Calculated properties

triclinic In5AlPAs5 (P1, No. 1) by HSE06@PBE -> theoretical widest gap near the Fermi level 0.794 eV, theoretical gap between filled and empty levels 0.794 eV
SnGeC2 (P3m1), Al substituting for Ge (site 2 of 2), 1 in 8 by vdW-DF-cx -> theoretical widest gap near the Fermi level 1.558 eV, theoretical gap between filled and empty levels 0.000 eV
orthorhombic PbSn3O8 (Cmmm, No. 65), V_Sn× center (site 1 of 2), calculated in a cell of 24 atoms by HSEsol (remark: doubtful) -> theoretical widest gap near the Fermi level 0.569 eV
boron monoarsenide, isolated sheet by DFT-HSE06 -> theoretical widest gap near the Fermi level 1.141 eV, theoretical gap between filled and empty levels 1.141 eV